MEAM (force field) run on CuCo₃(112̄0) surface [R3̄m, #166], 7.4 Å thick film finished: specific surface energy = 1.9 J/m²
DFT-HSE06 run on clinopyroxene FeLiSi₂O₆(001) surface [C2/c, #15], 9.9 Å thick film (remark: not the ground state) finished: valence band maximum below the vacuum level = 7.2 eV
GAM run on AlCu₂Ag₃ [P3m1, #156], neutral Cu monovacancy (site 1 of 2), 24-site supercell, all Δμ = 0 relative to the elemental phases (remark: doubtful: it includes the strain energy of another functional's geometry) finished: defect formation enthalpy ΔHf = 1.2 eV
HSE12s run on Ga₄RhRu₂Sc [R3̄m, #166] finished: average DOS within approximately ±0.4 eV of the Fermi level = 0.234 states/eV per atom